Computed values

When a substitutional Hg impurity at the Al site (site 1 of 3) in rhombohedral Al₇NAs₆ (R3, #146) (1/21 substitution) is calculated with AK13, the calculated largest spacing between adjacent energy levels near the Fermi level is 2.188 eV and the calculated electronic gap between occupied and empty levels is 0.000 eV. We ran DFT-PBEsol on Au substituting for Ag (site 1 of 2) in BeAg2SiTe4 (I-4) (1 in 16) and found that its calculated largest spacing between adjacent energy levels near the Fermi level is 0.823 eV and its calculated electronic gap between occupied and empty levels is 0.823 eV. When Pb substituting for Hg in Cu2HgSiS4 (Pmn21) (1 in 4) is calculated with DFT-PBEsol, the calculated largest spacing between adjacent energy levels near the Fermi level is 0.720 eV and the calculated electronic gap between occupied and empty levels is 0.720 eV. We ran DFT-r2SCAN on Br substituting for S in KNaS (Pnma) (1 in 8) and found that its calculated largest spacing between adjacent energy levels near the Fermi level is 2.809 eV and its calculated electronic gap between occupied and empty levels is 0.000 eV. When monoclinic LuBiO₄ (C2/c, #15) is calculated with DFT-HSE06, the calculated largest spacing between adjacent energy levels near the Fermi level is 3.188 eV and the calculated electronic gap between occupied and empty levels is 2.290 eV. We ran DFT-HSE06 on a substitutional Cd impurity at the Ag site in orthorhombic Ag₂GeS₂Te (Imm2, #44) (Cd doping level: 10%) and found that its calculated largest spacing between adjacent energy levels near the Fermi level is 0.761 eV and its calculated electronic gap between occupied and empty levels is 0.000 eV. We ran DFT-HSE06 on Ni substituting for Ag in Ag2CO3 (P21/m) (1 in 12) and found that its calculated largest spacing between adjacent energy levels near the Fermi level is 1.440 eV, its calculated electronic gap between occupied and empty levels is 1.440 eV, its net spin magnetisation per cell is 1 μB and its largest atomic spin magnetic moment is 0.935 μB. Experiment gives undoped Ag2CO3 (monoclinic, P21/m) a band gap of 2.5 eV. We ran DFT-HSE06 on In substituting for Hg in Cd3Hg2S3Se2 (C2) (1 in 6) and found that its calculated largest spacing between adjacent energy levels near the Fermi level is 1.074 eV and its calculated electronic gap between occupied and empty levels is 0.000 eV. We ran DFT-HSE06 on Al substituting for Mg in MgZrO3 (R-3) (1 in 8) and found that its calculated largest spacing between adjacent energy levels near the Fermi level is 4.598 eV, its calculated electronic gap between occupied and empty levels is 1.510 eV, its net spin magnetisation per cell is 1 μB and its largest atomic spin magnetic moment is 0.170 μB. When a neutral vanadium-site vacancy in a sheet of VPO₅ (supercell size: 28 atoms) is calculated with DFT-HSE06, the calculated largest spacing between adjacent energy levels near the Fermi level is 1.755 eV, the calculated electronic gap between occupied and empty levels is 1.755 eV, the net spin magnetisation per cell is 1 μB and the largest atomic spin magnetic moment is 0.385 μB. When a neutral O-site vacancy (site 3 of 4) in triclinic FePO₄ (P1̄, #2) (supercell size: 36 atoms) is calculated with DFT-HSE06, the calculated largest spacing between adjacent energy levels near the Fermi level is 2.547 eV, the calculated electronic gap between occupied and empty levels is 2.547 eV, the net spin magnetisation per cell is 0.000 μB and the largest atomic spin magnetic moment is 4.102 μB. When rhombohedral ordered Sn₀.₂₅Ge₀.₇₅S₀.₅Se₀.₅ (R3m, #160) is calculated with DFT-HSE06, the calculated largest spacing between adjacent energy levels near the Fermi level is 0.294 eV and the calculated electronic gap between occupied and empty levels is 0.294 eV. When orthorhombic BaCaZnSb₂ (Cmc2₁, #36) is calculated with DD-RSH-CAM, the calculated largest spacing between adjacent energy levels near the Fermi level is 0.671 eV and the calculated electronic gap between occupied and empty levels is 0.671 eV. We ran DFT-HSE06 on a neutral Cl vacancy in SrClBr (P4/nmm) (24-atom cell) and found that its calculated largest spacing between adjacent energy levels near the Fermi level is 3.575 eV, its calculated electronic gap between occupied and empty levels is 0.934 eV, its net spin magnetisation per cell is 1 μB and its largest atomic spin magnetic moment is 0.024 μB. We ran DFT-HSE06 on orthorhombic Cd₂ZnO₃ (Imm2, #44) and found that its calculated largest spacing between adjacent energy levels near the Fermi level is 1.283 eV and its calculated electronic gap between occupied and empty levels is 1.283 eV. We ran DFT-HSE06 on a substitutional Se impurity at the S site (next to 5 Pb and 1 Sn) in rhombohedral Pb₆SnS₇ (R3̄, #148) (Se doping level: 7.14%) (remark: doubtful: the cells may differ in a second way, such as a distortion that only some of them made, so their differences needn't come from the stated change) and found that its calculated largest spacing between adjacent energy levels near the Fermi level is 0.732 eV and its calculated electronic gap between occupied and empty levels is 0.732 eV. We ran PBEsol0 on a neutral O interstitial in monoclinic In₂GaN₃ (Cc, #9) (supercell size: 36 atoms) and found that its calculated largest spacing between adjacent energy levels near the Fermi level is 2.021 eV and its calculated electronic gap between occupied and empty levels is 2.021 eV. We ran r2SCAN+rVV10 on neutral antisite Al on the As sublattice in monoclinic AlAsSe₃ (C2/m, #12) (supercell size: 30 atoms) and found that its calculated largest spacing between adjacent energy levels near the Fermi level is 1.157 eV and its calculated electronic gap between occupied and empty levels is 1.157 eV. When monoclinic ordered Cs₀.₂₅Rb₀.₂₅K₀.₅Cl (P2/m, #10) is calculated with HISS, the calculated largest spacing between adjacent energy levels near the Fermi level is 6.895 eV and the calculated electronic gap between occupied and empty levels is 6.895 eV. We ran r2SCAN+rVV10 on Mn substituting for Ge in GeAs2Te4 (R-3m) (1 in 4) and found that its calculated largest spacing between adjacent energy levels near the Fermi level is 0.419 eV and its calculated electronic gap between occupied and empty levels is 0.419 eV. We ran DFT-r2SCAN on a substitutional Sn impurity at the Sb site in tetragonal K₂CaCdSb₂ (P4̄m2, #115) (1/8 substitution) and found that its calculated largest spacing between adjacent energy levels near the Fermi level is 0.301 eV and its calculated electronic gap between occupied and empty levels is 0.301 eV. When AlB2N3 (Pm) is calculated with DSH, the calculated largest spacing between adjacent energy levels near the Fermi level is 5.394 eV and the calculated electronic gap between occupied and empty levels is 5.394 eV. We ran DFT-HSE06 on S substituting for O (5-fold site) in Sr2ZrO4 (Pbam) (1 in 16) and found that its calculated largest spacing between adjacent energy levels near the Fermi level is 4.482 eV and its calculated electronic gap between occupied and empty levels is 4.482 eV. When trigonal ScIn₄GaN₆ (P3, #143) is calculated with DFT-HSE06, the calculated largest spacing between adjacent energy levels near the Fermi level is 1.879 eV and the calculated electronic gap between occupied and empty levels is 1.879 eV. We ran DFT-r2SCAN on Mg2NF (I41/amd) and found that its calculated largest spacing between adjacent energy levels near the Fermi level is 2.941 eV and its calculated electronic gap between occupied and empty levels is 2.941 eV. When W substituting for Ta in Na2LiTaS4 (P-42m) (1 in 4) is calculated with SOGGA, the calculated largest spacing between adjacent energy levels near the Fermi level is 2.559 eV and the calculated electronic gap between occupied and empty levels is 0.000 eV. We ran CAM-B3LYP on MgIn2GeO6 (R3) and found that its calculated largest spacing between adjacent energy levels near the Fermi level is 6.873 eV and its calculated electronic gap between occupied and empty levels is 6.873 eV. When a neutral Cu interstitial in Na6OTe2 (P-3m1) (27-atom cell) is calculated with RS-DDH (remark: doubtful: the moment doesn't fit the electron count, so bands are partly filled on this k-mesh), the calculated largest spacing between adjacent energy levels near the Fermi level is 1.814 eV, the calculated electronic gap between occupied and empty levels is 0.000 eV, the net spin magnetisation per cell is 0.750 μB and the largest atomic spin magnetic moment is 0.038 μB. When neutral antisite Li on the In sublattice in β-NaFeO2-type LiInS₂ (supercell size: 32 atoms) is calculated with DFT-HSE06, the calculated largest spacing between adjacent energy levels near the Fermi level is 2.511 eV, the calculated electronic gap between occupied and empty levels is 0.112 eV, the net spin magnetisation per cell is 2 μB and the largest atomic spin magnetic moment is 0.431 μB. As measured, undoped LiInS2 (Pna21) has a band gap of 3.59 eV (298 K). We ran M06-2X on a neutral O interstitial in monoclinic ordered Mg₀.₄Hg₀.₂Zn₀.₄Se (Cm, #8) (supercell size: 30 atoms) and found that its calculated largest spacing between adjacent energy levels near the Fermi level is 4.159 eV and its calculated electronic gap between occupied and empty levels is 4.159 eV. We ran DFT (LDA) on tetragonal MnBi₂S₄ (I4₁/amd, #141) and found that its calculated largest spacing between adjacent energy levels near the Fermi level is 1.190 eV and its calculated electronic gap between occupied and empty levels is 1.190 eV. When FeGe5N6O3 (P1) (far pair) is calculated with PBE0, the calculated largest spacing between adjacent energy levels near the Fermi level is 1.692 eV, the calculated electronic gap between occupied and empty levels is 1.588 eV, the net spin magnetisation per cell is 8 μB and the largest atomic spin magnetic moment is 3.717 μB.